Al3Hf [I4/mmm], free-standing 0.94 nm diameter [001] nanowire, D022 structure, 36 atoms per repeat, as Al27Hf9 by DFT-r2SCAN (remark: partly reconstructed from the ideal cut; a lower structure may have been missed) => density of states at the Fermi level 0.472 states/(eV atom)
wurtzite GaN [P6₃mc], interstitial rhodium, charge +2, spin 1/2, about Cs symmetry, nucleus: N with 4 Ga at 1.94 to 2.06 Å and 1 Rh at 2.28 Å, 2.28 Å from the atom with the most spin by PBEsol on HSE06 geometries => isotropic ¹⁴N hfcc 40.9 MHz, dipolar hyperfine coupling T of ¹⁴N (A∥ = A_iso + 2T) 5.13 MHz, e²Qq/h (¹⁴N) 0.88 MHz, spin density integrated over the atom's Voronoi cell 0.112 electrons
Al-on-Si substitutional center near the interface of SiO₂ with the polar basal planes of 4H-SiC, depth 5.9 Å in the 4H-SiC, SiO₂ on Si-face (0001), interface 1 by HISS (remark: one site in one model; the same calculation in HSE06 missed its lab check) => 0/-1 CTL referenced to the 4H-SiC VBM 0.77 eV
zinc-blende AsGa, gallium-site silicon adjacent to interstitial hydrogen, charge +1, spin 1/2, about C3v symmetry, nucleus: As with 1 H at 1.86 Å and 3 Ga at 2.43 Å, with the most spin by DFT-HSE06 (remark: this charge is never the stable one) => CQ(⁷⁵As) 106 MHz, η 0.00, spin density integrated over the atom's Voronoi cell 0.467 electrons, integrated s spin density inside the atomic PAW sphere 0.012 electrons, p-orbital spin population in the atom's PAW sphere 0.287 electrons, atomic d spin population ρd (PAW sphere) -0.001 electrons